WTi3O8 (space group P2/m) by r2SCAN meta-GGA => average DOS within approximately ±0.4 eV of the Fermi level 0.454 states/eV per atom
InAlCl6 (space group C2), sheet, 3 layers by r²SCAN+rVV10 => ionization potential 8.2 eV
ScAuGa (space group P-6m2), Cd at the Ga position, 1 of 12 replaced by GAM => average DOS within approximately ±0.4 eV of the Fermi level 0.609 states/eV per atom
Mo2CSi (space group P-6m2), Nb substituting for Mo, 1 in 18 by HSE06 hybrid DFT => substitution energy -0.4 eV